Simulation summary

intermediate in the aqueous cleavage of the Ge-H bond of Ge(SiH3)F2-H (a cluster model of SiGe) by water, 3 further explicit waters, in pure water, associative path; at this point: adduct by B3LYP-D4/C-PCM -> Ge-H distance (bond to the leaving group) 1.534 Å, Ge-O distance (new bond) 1.857 Å, angle between the new bond and the bond to the leaving group 114 degrees
the transition state in the aqueous cleavage of the Ge-H bond of GeH(GeH3)2-H (a cluster model of germanium) by water (helped by F⁻), 3 further explicit waters, etchant at 1 mol/L, direct path with no adduct; at this point: Ge-O forms, Ge-H breaks and H transfer by B3LYP-D4/C-PCM -> Ge-H distance (bond to the leaving group) 1.975 Å, magnitude of the imaginary frequency 325 cm-1, Ge-O distance (forming bond) 2.004 Å, angle between the forming bond and the bond to the leaving group 177 degrees
GeH₄ + Zn(C₂H₅)₂ → GeH₃CH₂CH₃ + ZnH(C₂H₅) TS (ligand exchange, gas phase), on the singlet surface by ωB97X-D3(BJ) -> Ge-H distance (breaking bond) 1.88 Å, Ge-H Mayer bond order (breaking bond) 0.32, Zn-C distance (breaking bond) 2.15 Å, Zn-C Mayer bond order (breaking bond) 0.55, Ge-C distance (forming bond) 2.40 Å, Ge-C Mayer bond order (forming bond) 0.44
transition state in the aqueous oxidation of the Ge-H bond of GeH(GeH3)2-H (a cluster model of germanium) by HO2⁻, 1 further explicit water, etchant at 1 mol/L, one-step oxidation; at this point: Ge-O forms, H-O forms, Ge-H breaks and O-O breaks by B3LYP-D4/C-PCM -> Ge-H distance (bond to the leaving group) 1.644 Å, magnitude of the imaginary frequency 771 cm-1, Ge-O distance (forming bond) 2.727 Å, angle between the forming bond and the bond to the leaving group 21 degrees
first intermediate in the aqueous cleavage of the Ge-H bond of Ge(GeH3)2F-H (a cluster model of germanium) by OH⁻, 3 further explicit waters, etchant at 1 mol/L, associative path; at this point: adduct by B3LYP-D4/C-PCM -> Ge-H distance (bond to the leaving group) 1.536 Å, Ge-O distance (new bond) 1.938 Å, angle between the new bond and the bond to the leaving group 92 degrees
the transition state in the aqueous cleavage of the Ge-H bond of GeH(GeH3)2-H (a cluster model of germanium) by water, 1 further explicit water, in pure water, direct path with no adduct; at this point: Ge-O forms, Ge-H breaks and H transfer by B3LYP-D4/C-PCM -> Ge-H distance (bond to the leaving group) 2.229 Å, magnitude of the imaginary frequency 528 cm-1, Ge-O distance (forming bond) 2.011 Å, angle between the forming bond and the bond to the leaving group 64 degrees
first transition state in the aqueous oxidation of the Ge-H bond of Ge(OH)3-H by peracetic acid, 3 further explicit waters, etchant at 1 mol/L, multistep oxidation; at this point: Ge-O forms and 2 H transfers by B3LYP-D4/C-PCM -> Ge-H distance (bond to the leaving group) 1.529 Å, magnitude of the imaginary frequency 476 cm-1, Ge-O distance (forming bond) 2.204 Å, angle between the forming bond and the bond to the leaving group 76 degrees
gaseous GeH3(NHtBu)⁺, doublet, cation of: (tert-butylamino)germane by ωB97X-D3(BJ) -> Ge-H distance (center to ligand) 1.522 Å, Ge-N distance 1.946 Å, smallest H-Ge-H angle 115 degrees, largest H-Ge-H angle 116 degrees, smallest H-Ge-N angle 102 degrees, largest H-Ge-N angle 103 degrees
insertion reaction GeH₄ + SiCl₂ → GeH₃SiHCl₂ in the gas phase by ωB97X-D3(BJ) -> Ge-H distance (reacting bond in the first reactant) 1.53 Å, Ge-H Mayer bond order (reacting bond in the first reactant) 0.96, Hirshfeld charge on the Ge in the first reactant 0.24 e
first transition state in the aqueous cleavage of the Ge-H bond of Ge(OH)3-H by water, 3 further explicit waters, in pure water, associative path; at this point: Ge-O forms and 2 H transfers by B3LYP-D4/C-PCM -> Ge-H distance (bond to the leaving group) 1.535 Å, magnitude of the imaginary frequency 712 cm-1, Ge-O distance (forming bond) 1.978 Å, angle between the forming bond and the bond to the leaving group 92 degrees
gaseous GeH2(tBu)⁺, singlet, cation of: (tert-butyl)dihydridogermanium by ωB97X-D3(BJ) -> Ge-H distance (center to ligand) 1.525 Å, Ge-C distance (center to ligand) 1.904 Å, smallest C-Ge-H angle 120 degrees, largest C-Ge-H angle 121 degrees, H-Ge-H angle 118 degrees
transition state in the aqueous oxidation of the Ge-H bond of GeH2(SiH3)-H (a cluster model of SiGe) by HO2⁻, 3 further explicit waters, etchant at 1 mol/L, one-step oxidation; at this point: Ge-O forms, H-O forms, Ge-H breaks and O-O breaks by B3LYP-D4/C-PCM -> Ge-H distance (bond to the leaving group) 1.663 Å, magnitude of the imaginary frequency 785 cm-1, Ge-O distance (forming bond) 2.760 Å, angle between the forming bond and the bond to the leaving group 18 degrees